Simulation summary

GGA-PBE predicts that AgCu2Sn (space group F-43m) has a formation energy per atom of 0.12 eV per atom.
r²SCAN gives trigonal magnesium zinc oxide Mg₂ZnO₃ (space group P3̄m1) a conduction-band effective mass of 0.34 m0.
HSE06@PBE predicts that cubic ordered Cd₀.₂₅Zn₀.₇₅Te (space group P4̄3m) has a calculated band gap of 1.94 eV.
GGA-PBE predicts that monoclinic iron zinc silicide Fe₆ZnSi (space group P2/m) (-0.8% [100] uniaxial strain) has a net magnetization of 1.65 μB per atom.
r²SCAN gives a sheet of GeBrI (in-plane strain: +0.5%, biaxial) (remark: doubtful) a VBM depth below vacuum of 6.71 eV.
GGA-PBEsol gives orthorhombic intermetallic Mo₃Fe₃Sn₂ (space group Amm2) (-1.2% [001] uniaxial strain) a distance from tin to the furthest atom in its first coordination sphere of 2.898 Å and an average strain perpendicular to the loading direction of 0.385 %.
GGA-PBEsol gives CdZnSSe (space group P3m1) a formation energy per atom of -0.62 eV per atom.
LDA gives tetragonal ordered GeZr₀.₅Ti₀.₅O₃ (space group P4/mmm) a calculated minimum direct energy gap of 1.447 eV.
GGA-PBEsol gives RuPdZnPb (space group P4mm) (+1.6% biaxial strain in the (001) plane, other dimensions held) a mean nearest-neighbour distance of 2.734 Å, a shortest Pd–X distance (X in the first shell) of 2.715 Å and a distance from palladium to the furthest atom in its first coordination sphere of 3.348 Å.
GGA-PBEsol predicts that hexagonal V₃Sb₂Se₃ (space group P6̄2m) (ε = +2.4% along [0001], all other strain components zero) has a net magnetization of 0.45 μB per atom.
r²SCAN gives tetragonal WGeSi (space group I4mm) a lowest zone-center optical phonon frequency (negative if imaginary) of 184.6 cm⁻¹.
GGA-PBEsol predicts that monoclinic GeSi₂O₆ (space group C2) (-0.8% [001] uniaxial strain) has a distance from silicon to the furthest atom in its first coordination sphere of 1.641 Å and an average strain perpendicular to the loading direction of 0.188 %.
LDA gives orthorhombic intermetallic Fe₂CoNi (space group Pmmm) ((001) biaxial strain, ε_∥ = +2%, ε_⊥ = 0) (remark: doubtful) an energy difference ΔE with respect to the unstrained lattice of 13.53 meV per atom.
As measured, Si (Fd-3m) has a shear modulus of 66.2 GPa, a Young's modulus of 179 GPa (diamond cubic, 298 K), a C11 of 166 GPa (diamond, single crystal, pure), a C12 of 63.9 GPa (cubic, single crystal, 298 K), a C44 of 79.2 GPa (cubic, single crystal, 298 K) and a Poisson's ratio of 0.27 (diamond, single crystal, 300 K). modified Tersoff (force field) gives c-Si a modulus of rigidity (Hill average) of 68.92 GPa, a polycrystalline Young's modulus (Hill) of 168.3 GPa, an elastic tensor component C11 of 172.5 GPa, an elastic tensor component C12 of 64.63 GPa, an elastic tensor component C44 of 81.18 GPa and a Hill-averaged Poisson ratio of 0.221.
GGA-PBE predicts that CaLaTi2O6 (space group Fm-3m) (at 1.5 GPa) has a mean atomic volume of 12.0 Å³ per atom.
r²SCAN gives LiV₂O₄ spinel ((001)-plane biaxial strain: +0.75%) a net magnetization of 0.43 μB per atom.